Q: What does DFT-PBE give for gallium aluminum oxide (GaAlO3) in R3c, #161 (-1.6% biaxial strain in the (0001) plane)?
A: The conduction-band effective mass is 0.33 m_0.